DFT results

With ωB97M-V/SMD//B3LYP-D4 with no outer waters, we obtain for [Ru(C₂H₅O₇P₂)(H₂O)₄] (solvent: water) (octahedral, doublet, ligand bound by 2 phosphoryl O, protonated at alcohol O and phosphoryl O; ligand, in any protonation state: 1-hydroxyethane-1,1-diphosphonate) a highest occupied orbital eigenvalue εH of -9.398 eV, an E_LUMO (possibly a diffuse state) of -0.892 eV, a solvation energy from a continuum solvent model of -339.8 kJ/mol and a dipole moment of 26.63 D.
Calculations on the aqueous species RuF₂(OH)₂(H₂O)₂⁻ (S = 1/2 state in an octahedral environment) with ωB97M-V/SMD//B3LYP-D4 with no outer waters yield a highest occupied orbital eigenvalue εH of -8.167 eV, an E_LUMO (possibly a diffuse state) of 0.775 eV, a solvation energy from a continuum solvent model of -397.8 kJ/mol and a dipole moment μ about the centre of mass of 0.03 D.